Computed values

Task: estimate the DFT-r2SCAN result for the CoPd2Al3 (110) surface [P4/mmm, #123] (8.2 Å thick film).
Answer: magnetization M 0.10 μB/atom

Q: What does DFT-r2SCAN give for TlFeBr4 [Pnna] (remark: not the ground state)?
A: The magnetization M is 0.83 μB/atom.

Q: What does DFT-PBEsol give for the TbH2O2Cl (010) surface [P2_1/m, #11] (3.6 Å thick film) (remark: not the ground state)?
A: The magnetization M is 1.00 μB/atom.

Task: estimate the r²SCAN+rVV10 result for LaCrOSe2 [C2/m, #12].
Answer: magnetization M 0.60 μB/atom

Task: estimate the DFT-HSE06 result for CuSO4 [P-42c].
Answer: magnetization M 0.17 μB/atom

Q: What does DFT-PBEsol give for a (101) film of TiHg (about 14 Å thick) (remark: doubtful)?
A: The magnetization M is 0.18 μB/atom.

Task: estimate the DFT-r2SCAN result for the (010) surface of Ru3Pt2Ni [Cm] (8.1 Å film).
Answer: magnetization M 0.45 μB/atom

Q: What does BEEF-vdW give for SrCo2Sb2 [I4/mmm]?
A: The magnetization M is 0.33 μB/atom.

Q: What does BLYP give for the Cu4MnSe4 (001) surface [I-42m, #121] (22.2 Å thick film)?
A: The magnetization M is 0.33 μB/atom.

Task: estimate the DFT-PBEsol result for the VMnFeCo (110) surface [F-43m, #216] (6.0 Å thick film) (remark: doubtful).
Answer: magnetization M 1.18 μB/atom

Task: estimate the PBEsol+SOC result for half-Heusler MnRhSb.
Answer: magnetization M 1.12 μB/atom
When it is measured, the saturation moment per atom is 1.21 μB (C1_b half-Heusler).

Task: estimate the HSEsol result for Rb2NaMnO4 [P21/m].
Answer: magnetization M 0.25 μB/atom